Calculated properties

r2SCAN ΔSCF predicts that an O atom (bonded to 1 Si at 1.68 Å and 2 Hf at 2.15 to 2.31 Å; bonded to the added Si; 2.1 Å into the monoclinic HfO2(010) from the electrode's outer plane) at Si on Ti's site (0.5 Å outside the electrode's outer plane) in a stack of MIM structure with a monoclinic HfO<sub>2</sub>(010) dielectric and TiN(001) electrodes (remark: atoms' shifts narrowly missed their lab check; one small model of the interface; the stack has a lower, rebuilt form; the shift's zero is unsure by a few tenths of an eV) has a core-level O 1s binding-energy shift (relative to the mean line 3 to 5.5 Å from the metal in the monoclinic HfO2(010) without the defect) of 0.07 eV.
RPBE ΔSCF on r2SCAN+rVV10 geometries predicts that an O atom (bonded to 2 Si and Ti of the surface) of reacted Mo(CO)6 (split into C6MoO5 (on Si and Ti) and O (on Si and Ti)) on bare C54-TiSi2(001) (coverage 0.64 per nm²) (remark: not checked against measurements; the thin slab distorts; the surface is metastable, as it has a lower form; other products may be lower) has a core-level O 1s binding-energy shift (relative to O bonded to C in gaseous hexacarbonylmolybdenum, after adding the adsorbate-free surface's work function) of -4.54 eV.
HSE06 ΔSCF on r2SCAN geometries predicts that a silicon-on-lanthanum substitution complexed with a fluorine-on-oxygen substitution in hexagonal lanthanum oxide (P-3m1, #164) (charge 0, on the O site with 4 La at 2.37 to 2.45 Å, atom: O with 1 Si at 1.72 Å and 3 La at 2.51 to 2.75 Å, 1.7 Å from the defect) (remark: such values missed their lab check) has a core-level O 1s binding-energy shift (relative to the same site in the perfect crystal) of 0.67 eV and a core-level O 1s binding-energy shift (relative to the mean over O's sites in the perfect crystal) of 0.80 eV.
PBEsol ΔSCF on HSE06 geometries gives an O atom (bonded to 2 Ga at 1.89 to 1.96 Å, 1 In at 2.14 Å and 1 Zn at 2.22 Å; 3.6 Å from the defect's centre; 2.6 Å into the amorphous InGa3Zn2O8 from the interface) at an O vacancy with 2 N in place of 2 O beside it (charge +6; 0.5 Å into the amorphous InGa3Zn2O8 from the interface) in a stack of amorphous HfO<sub>2</sub> on an amorphous InGa<sub>3</sub>Zn<sub>2</sub>O<sub>8</sub> substrate (remark: atoms' shifts narrowly missed their lab check; one small model of the interface; includes a wider rearrangement of the stack; an unsure alignment; atoms move off their sites; the defect has rebonded away from its first site) a core-level O 1s binding-energy shift (relative to the mean line inside the amorphous InGa3Zn2O8 without the defect) of 0.98 eV, an initial-state part of the O 1s shift (relative to the mean line inside the amorphous InGa3Zn2O8 without the defect) of 1.08 eV and a final-state (screening) part of the O 1s shift (relative to the mean line inside the amorphous InGa3Zn2O8 without the defect) of -0.10 eV.
LAK ΔSCF on r2SCAN geometries gives an O atom (bonded to 1 Al at 1.77 Å and 3 Mo at 2.08 to 2.22 Å; 3.2 Å from the defect's centre; 1.3 Å outside the electrode's outer plane) at C on O's site (0.9 Å outside the electrode's outer plane) in a stack of Mo(110)/a-Al<sub>2</sub>O<sub>3</sub>/Mo(110) (+6.2 O/nm²) (remark: atoms' shifts narrowly missed their lab check; one small model of the interface; the stack has a lower, rebuilt form; includes a wider rearrangement of the stack; atoms move off their sites; the shift's zero is unsure by a few tenths of an eV) a core-level O 1s binding-energy shift (relative to the mean line 3 to 5.5 Å from the metal in the amorphous Al2O3 without the defect) of -0.95 eV.
LAK ΔSCF on r2SCAN geometries predicts that an O atom (neighbours Ga at 1.84 Å (which has 4 O), Zn at 1.89 Å (4 O), In at 2.12 Å (5 O); 2.64 Å from the defect) at interstitial H (charge -1; as H on metal; nearest metals Zn at 1.7 Å, In at 2.0 Å, In at 2.8 Å, Zn at 3.1 Å and Ga at 3.4 Å) in a-In–Ga–Zn–O with cation ratio In:Ga:Zn = 1:1:2 (remark: not checked against measurements; a learned potential made the glass; usually not the lowest form at this charge; without the cell's charged background, about 0.2 eV higher per unit of positive charge) has a core-level O 1s binding-energy shift (relative to its element's mean in the defect-free film) of -0.40 eV.
r2SCAN ΔSCF on HSE06 geometries predicts that an O atom (bonded to 1 H at 0.98 Å and 2 Si at 1.73 to 1.86 Å; bonded to the added H; 0.8 Å into the amorphous SiO2 from the Si/SiO2 interface at the channel's lower face) at interstitial H (charge +1; 1.5 Å into the amorphous SiO2 from the Si/SiO2 interface at the channel's lower face) in a stack of HfO<sub>2</sub> on SiO<sub>2</sub>/Si(110) (remark: atoms' shifts narrowly missed their lab check; one small model of the interface) has a core-level O 1s binding-energy shift (relative to the same atom without the defect) of 3.13 eV.
PBEsol ΔSCF on r2SCAN+rVV10 geometries predicts that an O atom (in C4H10AlO3; bonded to O and C; accepting an H bond from O) of the adsorbed product of the step O-AlEt2* + O3 → O-AlEt(CH2CH2-OOOH)* (earlier: AlEt3 monomer binds at O-H and loses Et as C2H6) on hydroxylated α-Al2O3(0001), with 15.3 bridging OH per nm² (coverage 0.73 per nm²) (remark: not checked against measurements; the product may have lower forms; less sure, as electrons probably drifted into a level that the hole pulls down) has a core-level O 1s binding-energy shift (relative to O bonded to O in gaseous O3) of -3.75 eV.
HSE06 ΔSCF predicts that an O atom (bonded to 4 Hf at 2.21 to 2.32 Å; 2.9 Å from the defect's centre; 3.2 Å into the amorphous HfO2 from the interface) at an O vacancy (charge +2; 0.4 Å into the amorphous HfO2 from the interface) in a stack of amorphous HfO<sub>2</sub> on an amorphous In<sub>3</sub>GaZn<sub>2</sub>O<sub>8</sub> substrate (remark: atoms' shifts narrowly missed their lab check; one small model of the interface; includes a wider rearrangement of the stack; atoms move off their sites) has a core-level O 1s binding-energy shift (relative to the mean line inside the amorphous HfO2 without the defect) of 0.28 eV.
PBEsol ΔSCF on HSE06 geometries predicts that an O atom (bonded to 1 C at 1.24 Å and 1 Zn at 1.97 Å with an angle of 144°; bonded to the added C; 4.6 Å into the amorphous InGaZnO4 from the interface) at C on O's site with added F (charge +5; 4.4 Å into the amorphous InGaZnO4 from the interface) in a stack of amorphous SiO2 on amorphous InGaZnO4 (model 2) (remark: atoms' shifts narrowly missed their lab check; one small model of the interface; includes a wider rearrangement of the stack; an unsure alignment; atoms move off their sites) has a core-level O 1s binding-energy shift (relative to the same atom without the defect) of 2.01 eV, an initial-state part of the O 1s shift (relative to the same atom without the defect) of 1.40 eV and a final-state (screening) part of the O 1s shift (relative to the same atom without the defect) of 0.61 eV.
LAK ΔSCF on r2SCAN geometries predicts that an O atom (neighbours In at 2.16 Å (which has 5 O), In at 2.21 Å (6 O), In at 2.22 Å (6 O), In at 2.31 Å (5 O)) in amorphous In-Ga oxide (In:Ga = 2:1) (defect-free, quenched sample 3) (remark: not checked against measurements; a learned potential made the glass) has a core-level O 1s binding-energy shift (relative to its element's mean in the defect-free film) of -0.09 eV.
HSE06 ΔSCF on r2SCAN geometries predicts that an O atom (neighbours Ga at 1.84 Å (which has 4 O), Zn at 2.00 Å (4 O), In at 2.07 Å (6 O)) in a-In–Ga–Zn–O with cation ratio In:Ga:Zn = 1:2:1 (defect-free, quenched sample 6) (remark: not checked against measurements; a learned potential made the glass) has a core-level O 1s binding-energy shift (relative to its element's mean in the defect-free film) of -0.21 eV.
PBEsol ΔSCF on HSE06+D3(BJ) geometries gives an O atom (bonded to 1 H at 0.96 Å and 2 Hf at 2.10 to 2.16 Å; bonded to the added H; 1.1 Å into the amorphous HfO2 from the interface) at Cl on S's site with added H (charge 0; spin moment 2 μB; 0.5 Å into the monolayer MoS2 from the interface) in a stack of a-HfO<sub>2</sub>/1L-MoS<sub>2</sub> heterostructure (remark: atoms' shifts narrowly missed their lab check; one small model of the interface; the mean of any spin-split line) a core-level O 1s binding-energy shift (relative to the mean line inside the amorphous HfO2 without the defect) of 1.47 eV.
r2SCAN ΔSCF on HSE06 geometries gives an O atom (bonded to 1 Si at 1.70 Å, 1 Hf at 2.11 Å and 1 Zr at 2.24 Å; 2.4 Å from the defect's centre; 0.4 Å into the orthorhombic Hf0.5Zr0.5O2 from the interface) at an O vacancy with 2 La in place of Zr and Hf beside it (charge 0; 0.8 Å into the orthorhombic Hf0.5Zr0.5O2 from the interface) in a stack of orthorhombic Hf<sub>0.5</sub>Zr<sub>0.5</sub>O<sub>2</sub>(100)/amorphous SiO<sub>2</sub> stack (remark: atoms' shifts narrowly missed their lab check; one small model of the interface; the alloy is an ordered stand-in) a core-level O 1s binding-energy shift (relative to the mean line inside the orthorhombic Hf0.5Zr0.5O2 without the defect) of 1.15 eV.
all-electron r2SCAN ΔSCF on r2SCAN+rVV10 geometries predicts that an O atom (bonded to H and Si) of gaseous hydroxytrimethylsilane (SiMe3(OH)) (isolated molecule) has a core-level O 1s binding-energy shift (relative to O bonded to 2 H in gaseous H2O) of -1.77 eV.
HSE06 ΔSCF on r2SCAN geometries predicts that the oxygen vacancy complexed with a titanium-on-hafnium substitution in hafnon (hafnium silicate) (charge 0, atom: O with 1 Si at 1.66 Å, 1 Ti at 2.06 Å and 1 Hf at 2.22 Å, 2.1 Å from the defect) (remark: such values missed their lab check) has a core-level O 1s binding-energy shift (relative to the perfect crystal) of 0.09 eV.
r2SCAN ΔSCF gives an O atom (neighbours Zn at 1.81 Å (which has 3 O), Zn at 1.88 Å (4 O), Zn at 2.06 Å (4 O), Zn at 2.07 Å (4 O); 2.76 Å from the defect) at an O vacancy (charge +2; the missing O was bonded to 1 In and 3 Zn; nearest metals Zn at 2.4 Å, In at 2.4 Å, Zn at 2.5 Å, Zn at 2.7 Å and Zn at 2.9 Å) in a-InZnO (In:Zn = 1:3) (remark: not checked against measurements; a learned potential made the glass; without the cell's charged background, about 0.2 eV higher per unit of positive charge) a core-level O 1s binding-energy shift (relative to its element's mean in the defect-free film) of 0.71 eV.
PBEsol ΔSCF on HSE06 geometries predicts that an O atom (bonded to 4 Ga at 1.97 to 2.14 Å; 0.2 Å from the defect's centre; 1.6 Å into the GaN from the interface at the Ga face (0001) of GaN) at an N vacancy (charge +3; 1.5 Å into the GaN from the interface at the Ga face (0001) of GaN) in a stack of Al2O3 on GaN(0001) (remark: atoms' shifts narrowly missed their lab check; one small model of the interface; the glass has partly ordered; includes a wider rearrangement of the stack; atoms move off their sites; includes this model's interface dipole) has a core-level O 1s binding-energy shift (relative to the mean line inside the amorphous Al2O3 without the defect) of 0.95 eV, an initial-state part of the O 1s shift (relative to the mean line inside the amorphous Al2O3 without the defect) of 2.33 eV and a final-state (screening) part of the O 1s shift (relative to the mean line inside the amorphous Al2O3 without the defect) of -1.38 eV.
r2SCAN ΔSCF predicts that an O atom (neighbours Ga at 1.82 Å (which has 4 O), Ga at 1.95 Å (5 O), In at 2.12 Å (6 O)) in amorphous In-Ga-Zn oxide (In:Ga:Zn = 1:3:6) (defect-free, quenched sample 6) (remark: not checked against measurements; a learned potential made the glass) has a core-level O 1s binding-energy shift (relative to its element's mean in the defect-free film) of -0.24 eV.
HSE06 ΔSCF on r2SCAN geometries predicts that the O atom (of those within 4 Å) whose 1s level changes most at an O vacancy (charge +2) in a-InGaO (In:Ga = 3:1) (remark: not checked against measurements; a learned potential made the glass; without the cell's charged background, about 0.2 eV higher per unit of positive charge; some sites aren't minima in HSE06; some sites include a lasting rearrangement of the glass) has a core-level O 1s binding-energy shift (relative to its element's mean in the defect-free film, mean over the 6 sites where it's bonded to 3 In and 1 Ga) of 0.45 eV and a core-level O 1s binding-energy shift (relative to its element's mean in the defect-free film, mean over the 8 sites where it's bonded to 4 In) of 0.44 eV.
HSE06 ΔSCF on r2SCAN geometries gives a zirconium-on-yttrium substitution complexed with a calcium-on-yttrium substitution in cubic yttrium oxide (charge 0, on the Y site with 6 O at 2.28 Å and the Y site with 6 O at 2.25 to 2.33 Å, atom: O with 1 Zr at 2.06 Å, 2 Y at 2.28 to 2.37 Å and 1 Ca at 2.46 Å, 2.1 Å from the defect) (remark: such values missed their lab check) a core-level O 1s binding-energy shift (relative to the perfect crystal) of 0.17 eV.
r2SCAN ΔSCF predicts that an O atom (neighbours Zn at 1.93 Å (which has 4 O), Zn at 1.97 Å (4 O), In at 2.11 Å (6 O), Zn at 2.11 Å (4 O)) in a-InZnO (In:Zn = 1:1) (defect-free, quenched sample 5) (remark: not checked against measurements; a learned potential made the glass) has a core-level O 1s binding-energy shift (relative to its element's mean in the defect-free film) of 0.10 eV.
PBEsol ΔSCF on HSE06 geometries gives an O atom (bonded to 1 C at 1.42 Å and 1 Si at 1.61 Å with an angle of 121°; bonded to the added C; 3.9 Å into the amorphous SiO2 from the interface) at an O dangling bond (backed by one Si) with added CH3 (charge 0; 4.8 Å into the amorphous SiO2 from the interface) in a stack of SiO2 on Si(001) (remark: atoms' shifts narrowly missed their lab check; one small model of the interface) a core-level O 1s binding-energy shift (relative to the mean line inside the amorphous SiO2 without the defect) of -0.26 eV, an initial-state part of the O 1s shift (relative to the mean line inside the amorphous SiO2 without the defect) of -0.22 eV and a final-state (screening) part of the O 1s shift (relative to the mean line inside the amorphous SiO2 without the defect) of -0.04 eV.
LAK ΔSCF on r2SCAN geometries gives an O atom (of a hydroxyl; neighbours Ga at 1.86 Å (which has 4 O), Ga at 1.89 Å (4 O); H at 1.001 Å; 1.0 Å from the defect) at an O vacancy holding two H (charge +2; as one H on metal and a hydroxyl; the missing O was bonded to 3 Ga; nearest metals Ga at 1.6 Å, Ga at 2.6 Å, Ga at 3.0 Å, Ga at 3.3 Å and Ga at 3.3 Å) in amorphous Ga-Zn oxide (Ga:Zn = 5:1) (remark: a learned potential made the glass; without the cell's charged background, about 0.2 eV higher per unit of positive charge) a core-level O 1s binding-energy shift (relative to its element's mean in the defect-free film) of 1.76 eV.
r2SCAN ΔSCF predicts that an O atom (bonded to 3 Hf at 2.06 to 2.08 Å; 2.5 Å from the defect's centre; 3.5 Å into the monoclinic HfO2(010) from the electrode's outer plane) at an O vacancy (4.0 Å into the monoclinic HfO2(010) from the electrode's outer plane) in a stack of monoclinic HfO2(010) between Mo(110) electrodes (remark: atoms' shifts narrowly missed their lab check; one small model of the interface; the shift's zero is unsure by a few tenths of an eV) has a core-level O 1s binding-energy shift (relative to the mean line 3 to 5.5 Å from the metal in the monoclinic HfO2(010) without the defect) of -0.20 eV.
r2SCAN ΔSCF gives the oxygen vacancy complexed with a fluorine-on-oxygen substitution in cubic scandium oxide (Ia-3, #206) (charge -1, atom: O with 4 Sc at 2.03 to 2.12 Å, 4.6 Å from the defect) (remark: such values missed their lab check) a core-level O 1s binding-energy shift (relative to the perfect crystal) of -0.46 eV, an initial-state part of the O 1s shift (relative to the perfect crystal) of -0.35 eV and a final-state (screening) part of the O 1s shift (relative to the perfect crystal) of -0.11 eV.
r2SCAN ΔSCF on r2SCAN+rVV10 geometries predicts that an O atom (bonded to C and Al, and to Hf of the surface) of intact adsorbed AlMe2(OiPr) on HfO<sub>2</sub>(-111) (monoclinic, clean surface) (coverage 0.76 per nm²) (remark: not checked against measurements) has a core-level O 1s binding-energy shift (relative to O bonded to C and Al in gaseous AlMe2(OiPr)) of 0.15 eV, an initial-state part of the O 1s shift (relative to O bonded to C and Al in gaseous AlMe2(OiPr)) of 1.52 eV and a final-state (screening) part of the O 1s shift (relative to O bonded to C and Al in gaseous AlMe2(OiPr)) of -1.37 eV.
PBEsol ΔSCF on r2SCAN+rVV10 geometries gives an O atom (in C5H7CuO2; bonded to C and Cu, and to W of the surface) of the adsorbed product of the step Cu(acac)2 → Cu(acac)* + acac* on clean W(110) surface (coverage 0.88 per nm²) (remark: not checked against measurements; the product may have lower forms) a core-level O 1s binding-energy shift (relative to O bonded to 2 H in gaseous H2O, after adding the adsorbate-free surface's work function) of -3.95 eV.
r2SCAN ΔSCF on HSE06 geometries predicts that an O atom (bonded to 1 S at 1.61 Å and 2 Ga at 1.96 to 2.05 Å; bonded to the added S; 2.5 Å into the amorphous InGaZnO4 from the interface) at an O vacancy with added S (charge +6; 2.3 Å into the amorphous InGaZnO4 from the interface) in a stack of amorphous Al<sub>2</sub>O<sub>3</sub> on an amorphous InGaZnO<sub>4</sub> substrate (remark: atoms' shifts narrowly missed their lab check; one small model of the interface; includes a wider rearrangement of the stack; an unsure alignment; atoms move off their sites; the passivant doesn't stay bonded at the defect) has a core-level O 1s binding-energy shift (relative to the mean line inside the amorphous InGaZnO4 without the defect) of 3.52 eV.
LAK ΔSCF on r2SCAN geometries predicts that an O atom (of a hydroxyl; neighbours In at 2.14 Å (which has 5 O), In at 2.19 Å (5 O), In at 2.34 Å (5 O); H at 1.020 Å; 1.02 Å from the defect) at interstitial H (charge -1; as a hydroxyl; nearest metals Ga at 2.5 Å, In at 2.5 Å, In at 2.7 Å, In at 2.7 Å and In at 2.8 Å) in amorphous In-Ga oxide (In:Ga = 1:1) (remark: a learned potential made the glass; it may ionize in a larger cell; metals trap two of the electrons, and in HSE06 such forms are almost never as stable as charge +1; includes a lasting rearrangement of the glass; without the cell's charged background, about 0.2 eV higher per unit of positive charge) has a core-level O 1s binding-energy shift (relative to its element's mean in the defect-free film) of 1.09 eV.
r2SCAN ΔSCF predicts that an O atom (of a hydroxyl; neighbours Ga at 2.09 Å (which has 5 O), In at 2.23 Å (5 O), In at 2.35 Å (6 O); H at 1.007 Å; 1.01 Å from the defect) at interstitial H (charge +1; as a hydroxyl; nearest metals Ga at 2.3 Å, In at 2.4 Å, In at 2.6 Å, Ga at 2.7 Å and In at 2.9 Å) in a-InGaO (In:Ga = 1:2) (remark: a learned potential made the glass; without the cell's charged background, about 0.2 eV higher per unit of positive charge) has a core-level O 1s binding-energy shift (relative to its element's mean in the defect-free film) of 0.61 eV.
r2SCAN ΔSCF on HSE06 geometries predicts that an O atom (bonded to 4 Al at 1.86 to 2.18 Å; 4.3 Å from the defect's centre; 3.1 Å into the amorphous Al2O3 from the interface at the Si face (0001) of 4H-SiC) at an O vacancy (charge 0; 5.3 Å into the amorphous Al2O3 from the interface at the C face (000-1) of 4H-SiC) in a stack of Al2O3 on 4H-SiC(0001) (remark: atoms' shifts narrowly missed their lab check; one small model of the interface) has a core-level O 1s binding-energy shift (relative to the mean line inside the amorphous Al2O3 without the defect) of -0.36 eV.